1. fourfold-coordinated F adjacent to Y in a 3.2 nm HfO₂ film on 1.4 nm of SiO₂: HSE06 trap levels in multiphonon rate equations with Poisson's equation log10 of the threshold voltage shift in mV -0.913